Within diffusion Monte Carlo on cohesion (with LDA's fixed nodes, against r2SCAN+rVV10), ZrNBr (R-3m) is found to have a correction by diffusion Monte Carlo to the cohesive energy of -0.04 eV per atom.
K2S3 (Cmc2_1, No. 36) was studied in diffusion Monte Carlo on cohesion (with LDA's fixed nodes, against r2SCAN), where its correction by diffusion Monte Carlo to the cohesive energy equals -0.02 eV per atom.
Within diffusion Monte Carlo on cohesion (with LDA's fixed nodes, against r2SCAN), O3ScY (Pnma, No. 62) is found to have a correction by diffusion Monte Carlo to the cohesive energy of 0.06 eV per atom.
Within diffusion Monte Carlo on cohesion (with LDA's fixed nodes, against r2SCAN+rVV10), CaSbO2I (P21/m) is found to have a correction by diffusion Monte Carlo to the cohesive energy of -0.14 eV per atom.
Within diffusion Monte Carlo on cohesion (with LDA's fixed nodes, against r2SCAN+rVV10), Se5Te (C2, No. 5) is found to have a correction by diffusion Monte Carlo to the cohesive energy of -0.23 eV per atom.
Mg5SeS4 (I4/mmm) was studied in diffusion Monte Carlo on cohesion (with LDA's fixed nodes, against r2SCAN+rVV10), where its correction by diffusion Monte Carlo to the cohesive energy equals -0.19 eV per atom.
AsF6HI3OP (Pnma, No. 62) was studied in diffusion Monte Carlo on cohesion (with LDA's fixed nodes, against r2SCAN+rVV10), where its correction by diffusion Monte Carlo to the cohesive energy equals -0.11 eV per atom.
Within diffusion Monte Carlo on cohesion (with LDA's fixed nodes, against r2SCAN), K2C3O3N3H (Cmcm) is found to have a correction by diffusion Monte Carlo to the cohesive energy of -0.06 eV per atom.